Computed values

We ran rev-vdW-DF2 on C1 O1 Pb1 V1 (P3m1, no. 156) and found that its total density of states (TDOS) at E_F is 0.209 states/eV per atom and its Fermi velocity averaged over the Fermi surface is 5.246 10⁵ m/s.
We ran WC+SOC on WC-type TaN (under biaxial strain of +2.4% in the (0001) plane, other dimensions fixed) and found that its total density of states (TDOS) at E_F is 0.023 states/eV per atom.
We ran LDA on NbMoS4 (P-6m2) (+3% biaxial strain in the (0001) plane, other dimensions held) and found that its total density of states (TDOS) at E_F is 0.466 states/eV per atom, its E_strain is 25.33 meV per atom and its avg. in-plane stress (+ = tension) is 7.417 GPa.
When Cu1 O2 Pb1 (P4mm, no. 99) is calculated with rev-vdW-DF2, the total density of states (TDOS) at E_F is 0.240 states/eV per atom and the Fermi velocity averaged over the Fermi surface is 5.303 10⁵ m/s.